{"compound": "PbO", "system": "sheet", "method": "GGA-PBE", "electron affinity (EA) [eV]": 2.03}
{"compound": "MoSeTe", "system": "sheet", "method": "rSCAN", "remark": "doubtful", "electron affinity (EA) [eV]": 3.69}
{"compound": "BiInSe₃", "system": "2D slab, ΔL/L0 = +3.6% along the in-plane direction orthogonal to a shortest lattice vector, other dimensions clamped", "method": "GGA-PBEsol", "electron affinity (EA) [eV]": 5.02}
{"compound": "bismuth telluride", "system": "2D slab", "method": "rev-vdW-DF2", "electron affinity (EA) [eV]": 4.58}
{"compound": "BiGeSbSe₄", "system": "2D slab", "method": "GGA-PBE", "remark": "doubtful", "electron affinity (EA) [eV]": 5.47}
{"compound": "HfSSe", "system": "2D slab", "method": "LDA", "electron affinity (EA) [eV]": 5.30}
{"compound": "GaIn₅S₆", "system": "2D slab, in the unit cell of In₅GaSe₆", "method": "LDA", "remark": "doubtful", "electron affinity (EA) [eV]": 5.14}
{"compound": "ordered MoSe₁.₇₅S₀.₂₅", "system": "2D slab, -1% equibiaxial in-plane strain", "method": "GGA-PBE", "remark": "doubtful", "electron affinity (EA) [eV]": 3.57}
{"compound": "gallium selenide", "system": "2D slab, +2.4% equibiaxial in-plane strain", "method": "GGA-PBE", "electron affinity (EA) [eV]": 4.42}
{"compound": "Bi₂Se₂Te", "system": "2D slab, +0.75% equibiaxial in-plane strain", "method": "HSE06@PBE", "electron affinity (EA) [eV]": 4.77}
{"compound": "ordered W₀.₅Mo₀.₅S₂", "system": "2D slab, +0.8% uniaxial strain along the shortest lattice vector", "method": "GGA-PBEsol", "electron affinity (EA) [eV]": 4.09}
{"compound": "InTe", "system": "sheet", "method": "GGA-PBE", "electron affinity (EA) [eV]": 4.05}
{"compound": "SnGeSe4", "system": "sheet", "method": "HSE06@PBE", "electron affinity (EA) [eV]": 5.36}
{"compound": "BiGeSbTe₄", "system": "2D slab", "method": "GGA-PBEsol", "remark": "doubtful", "electron affinity (EA) [eV]": 4.27}
{"compound": "Cl₆CrV", "system": "2D slab, -1% in-plane uniaxial strain perpendicular to the shortest lattice vector", "method": "GGA-PBEsol", "electron affinity (EA) [eV]": 5.75}
{"compound": "tungsten disulfide", "system": "2D slab, +4.8% equibiaxial in-plane strain", "method": "LDA", "electron affinity (EA) [eV]": 4.78}
{"compound": "AuHO₂", "system": "2D slab, +0.75% uniaxial strain along the shortest lattice vector", "method": "GGA-PBEsol", "remark": "doubtful", "electron affinity (EA) [eV]": 5.17}
{"compound": "ordered GeS₀.₅Se₀.₅", "system": "2D slab, +2% equibiaxial in-plane strain", "method": "r²SCAN", "remark": "doubtful: it relaxed to a cell whose proportions differ from the given one's by over 8%", "electron affinity (EA) [eV]": 3.24}
{"compound": "zirconium disulfide", "system": "2D slab, +1.2% in-plane uniaxial strain perpendicular to the shortest lattice vector", "method": "HSE06@PBE", "electron affinity (EA) [eV]": 4.81}
{"compound": "CdBr2", "system": "sheet", "method": "LDA", "electron affinity (EA) [eV]": 4.11}
{"compound": "SSeSn", "system": "2D slab, in the unit cell of PtSSe", "method": "GGA-PBE", "electron affinity (EA) [eV]": 4.96}
{"compound": "BiSbSe3", "system": "sheet", "method": "GGA-PBE", "electron affinity (EA) [eV]": 5.04}
{"compound": "SnYSbTe4", "system": "sheet", "method": "revTPSS", "remark": "doubtful", "electron affinity (EA) [eV]": 5.32}
{"compound": "AlGa2Sb3Se9", "system": "sheet", "method": "HSE", "remark": "doubtful", "electron affinity (EA) [eV]": 4.84}